Computed values

Formula & Space group & Theory & Remark & Second-order elastic constant C$_{33}$ [GPa] & Second-order elastic constant C$_{44}$ [GPa] & VRH Poisson's ratio & Aggregate compressional wave velocity V$_P$ [km s⁻¹] & Transverse elastic wave velocity in the polycrystal [km s⁻¹] & Debye temperature derived from elastic moduli [K] \\
\hline
MgLa$_2$Y & C2/m & PBEsol & doubtful: it relaxed to a cell whose proportions differ from the given one's by over 8% & 43.71 & 35.68 & 0.244 & 3.440 & 2.002 & 210.9 \\